Sc2Co3Ga [P63/mmc] | DFT-PBEsol (remark: doubtful: it relaxed to a cell whose proportions differ from the given one's by over 8%) | E_f: -0.5 eV atom⁻¹
O7Sb4 [P-1] | DFT-PBEsol | E_f: -1.4 eV atom⁻¹
Ge4LuSc3 [Cm] | SOGGA | E_f: -0.9 eV atom⁻¹
Ge4Ti6Zr [R-3m] | PET-OMat-S (machine-learned potential) | E_f: -0.6 eV atom⁻¹
NaSrAs [F-43m] | rVV10 (remark: doubtful: it includes the strain energy of another functional's geometry) | E_f: -0.9 eV atom⁻¹
Cd4Pt [I4/m] | RPA@r2SCAN | E_f: -0.2 eV atom⁻¹
Cd2Mg3S4Se2Zn [P1] | DFT-HSE06 | E_f: -1.2 eV atom⁻¹
La3LuO6 [Cm] | PBEsol+D3(BJ) (remark: doubtful: it includes the strain energy of another functional's geometry) | E_f: -3.6 eV atom⁻¹
Hf2PdPt11Sc2 [I4/mmm] | DFT-PBEsol | E_f: -1.1 eV atom⁻¹
Mg2Y3In [P4/mmm] | PET-OMAD-S (machine-learned potential) | E_f: -0.3 eV atom⁻¹
Al5P3AsSb [R3m] | DFT-HSE06 | E_f: -0.6 eV atom⁻¹
C5MoTi3V [Cm] | optB88-vdW (remark: doubtful: it includes the strain energy of another functional's geometry) | E_f: -0.7 eV atom⁻¹